compound  symmetry  theory  remark  electron effective mass [mₑ]
TlMgYCl6  P312  LDA  doubtful  2.38
ScYS3  No. 12  optPBE-vdW  doubtful  0.80
AgBTe2  No. 122  r2SCAN+rVV10  -  0.39
Ca2Ge3O8  C2/m  PBEsol  -  0.38
TiSiC2  P-4m2  SCAN+rVV10  -  0.52
CuBSSe  No. 9  TASK  -  0.42
PbZn4Te5  Imm2  r²SCAN  -  0.76
CdSr3C4N8  No. 166  PBEsol  -  0.58